Simulation summary

vacancy-compensated Be-doped Hf0.5Zr0.5O2 (monoclinic, P21/c) with 3.12% Be on cation sites and 1.56% vacancies on O sites, clamped to the polar phase's (111) plane at 0% biaxial strain, in its own lowest orientation, one quasi-random Zr16Hf15BeO63 cell
functional: LDA
remark: not checked against measurements; the monoclinic phase is strongly distorted
shortest axis of the pseudocubic unit cell: 5.044 angstrom
median of the three pseudocubic lattice parameters: 5.117 angstrom
longest pseudocubic lattice constant: 5.303 angstrom

wurtzite GaN [P63mc], vacancy of Ga next to a vacancy of N, charge +1, spin 1/2, about C1 symmetry, nucleus: N with 3 Ga at 1.92 to 1.93 Å, with the most spin
functional: HSE06
¹⁴N HFC principal value Aii (lowest in magnitude): -0.75 MHz
intermediate-magnitude principal value of the ¹⁴N hyperfine tensor: -0.80 MHz
principal ¹⁴N hyperfine coupling constant of largest magnitude: 114 MHz
core-polarization contribution to the ¹⁴N isotropic hyperfine coupling constant: -39.0 MHz

amorphous In-Ga-O with In:Ga = 1:2, O atom (neighbours Ga at 1.83 Å (which has 4 O), In at 2.09 Å (4 O), Ga at 2.11 Å (5 O); 2.02 Å from the defect) at an O vacancy (charge +1; the missing O was bonded to 1 In and 2 Ga; nearest metals In at 1.9 Å, Ga at 1.9 Å, Ga at 2.3 Å, Ga at 3.1 Å and Ga at 3.7 Å)
functional: HSE06 on r²SCAN geometries
remark: not checked against measurements; a learned potential made the glass; this form is never the stable one in HSE06
¹⁷O isotropic hfcc: -63.4 MHz
principal ¹⁷O HFCC (smallest in magnitude): -51.6 MHz
principal ¹⁷O hyperfine coupling constant of intermediate magnitude: -52.0 MHz
principal ¹⁷O HFCC (largest in magnitude): -86.6 MHz

polar orthorhombic (Pca21) Hf0.5Zr0.5O2 with Y on 6.25% of the cation sites, Ce on 3.12% of the cation sites and compensating vacancies on 1.56% of the O sites, stress-free, one quasi-random Zr15Hf14Y2CeO63 cell
functional: HSE06
remark: not checked against measurements
computed E_gap (counting any defect levels): 3.76 eV

alpha-Al2O3 [R-3c], P on O's site, in the growth that favours it most, with chemical potentials relative to the elements of 0 eV for P and -4.52 eV for O
functional: r²SCAN with HSE06 band edges
remark: an unsure finite-size correction; not checked against measurements
defect formation energy of the +7 charge state for EF at the valence band edge: -10.55 eV
defect formation energy of the +6 charge state for EF at the valence band edge: -9.18 eV
defect formation energy of the +5 charge state for EF at the valence band edge: -9.28 eV
defect formation energy of the +4 charge state for EF at the valence band edge: -7.05 eV
defect formation energy of the +3 charge state for EF at the valence band edge: -3.89 eV

reaction Mo((CH3)3CN)2Cl2* + Zn(C2H5)* → Mo((CH3)3CN)2Cl* + Zn(C2H5)Cl* on Mo(110)
functional: harmonic transition-state theory on r²SCAN+rVV10//rev-vdW-DF2
remark: the same calculation in rev-vdW-DF2 missed its lab check on barriers; the barrier may be far too high, as the path may not begin at the reactant's lowest pose; only an estimate, as no saddle converged; a reactant or product has no intact minimum
log10 of the site-normalized forward rate constant in s⁻¹ at unit coverages, 200 °C: 6.3
log10 of the site-normalized forward rate constant in s⁻¹ at unit coverages, 300 °C: 7.2
log10 of the site-normalized forward rate constant in s⁻¹ at unit coverages, 400 °C: 7.9

β-Si3N4 [P6_3/m], defect pair of a carbon atom occupying a silicon lattice site and interstitial hydrogen, net spin 1 μB at charge -2 and 0 μB at charge -3, in a metastable form at charge -3
functional: HSE06
remark: it has rearranged away from the named sites; one charge is never the lowest (negative U); such values missed their lab check
PL band width W(0 K) for hole capture by the -3 state: 0.74 eV

F_Ni in NiAl(110) (Al/Ni-terminated, site depth 0.2 Å), F relaxes off the site
functional: BEEF-vdW on rescaled rev-vdW-DF2 geometries
remark: the same calculation in rev-vdW-DF2 missed its lab check on pure metals
substitutional defect formation energy E_f (F source: gaseous HF − ½ H2, Ni sink: ferromagnetic solid Ni): -0.41 eV
impurity segregation energy, E(this site) − E(same site type 4.2 Å deep): -2.30 eV

gaseous Ir((CH3)3CNH)F5
functional: ωB97M-V//ωB97X-D3(BJ)
remark: spin-contaminated; strong spin-orbit coupling is left out
energy of the quartet relative to the doublet: 15.2 kJ/mol

clean Co(0001) surface, tetrakis(dimethylamido)hafnium adsorbed on a full inhibitor layer of acetylacetone (enol) (bound by Hacac → C5H7O2* + ½ H2; 2.7 per nm²), 1.47 nm² cell, gas at 10 Pa
functional: transition-state theory on optB88-vdW//r²SCAN+rVV10
remark: not checked against measurements; with estimated vibrations
base-10 logarithm of the equilibrium fractional coverage of the intact adsorbate at 250 °C, without reactions: -7.4

interstitial O atom in the vicinity of the a-HfO2/a-InGaZnO4 interface, 1.8 Å into the amorphous HfO2 from interface 1, bonded to 3 Hf at charge +2, bonded to 1 Ga + 2 Hf + 1 In at charge -2, Fermi level at the VBM of amorphous InGaZnO4, against O2 molecules
functional: r2SCAN
remark: one site in one model; the defect moves or rebonds away from this site; not checked against measurements
defect formation energy in charge state 0: 0.44 eV
defect formation energy in charge state -1: 2.33 eV

gas-phase reaction HfCp2Me2 → HfCpMe2 + Cp
functional: ωB97M-V//PBE0-D3(BJ)
remark: not checked against measurements
BDE at 298 K: 441.5 kJ mol⁻¹
ΔG (298 K, 1 bar): 369 kJ mol⁻¹
ΔG (500 K, 1 bar): 322 kJ mol⁻¹
ΔG (700 K, 1 bar): 277 kJ mol⁻¹